formula & method & remark & result \\
\hline
Rh on Mo's site in free-standing monolayer 2H-MoS2 & rev-vdW-DF2 & a lower bound, as the guest's own compounds aren't counted; not checked against measurements & formation energy when neutral (Mo-rich, with Rh from fcc Rh) 4.01 eV; formation energy when neutral (S-rich, with Rh from fcc Rh) 1.33 eV \\
Ta_Mo + H adatom pair in a suspended 2H-MoSe₂ monolayer & hybrid DFT (HSE06) & the same atoms are lower as another defect; a lower bound, as the guest's own compounds aren't counted; not checked against measurements & formation energy when neutral (Mo-rich, with Ta from bcc Ta and H from H2 gas) 0.10 eV; formation energy when neutral (Se-rich, with Ta from bcc Ta and H from H2 gas) -2.21 eV \\
Hf on W's site in free-standing monolayer 2H-WS2 & r2SCAN+rVV10 & a lower bound, as the guest's own compounds aren't counted; not checked against measurements & formation energy when neutral (W-rich, with Hf from hcp Hf) -0.60 eV; formation energy when neutral (S-rich, with Hf from hcp Hf) -3.15 eV \\
Cr on W's site beside O on Se's site in free-standing monolayer 2H-WSe2 & r2SCAN+rVV10 & not checked against measurements & formation energy when neutral (from bcc Cr, O2 gas, bcc W and solid Se) -1.08 eV \\
Te-site Pt in free-standing 2H-MoTe₂ single layer & hybrid DFT (HSE06) & a hybrid suits the metal reservoir poorly; a lower bound, as the guest's own compounds aren't counted; not checked against measurements & formation energy when neutral (Mo-rich, with Pt from fcc Pt) 1.70 eV; formation energy when neutral (Te-rich, with Pt from fcc Pt) 2.20 eV \\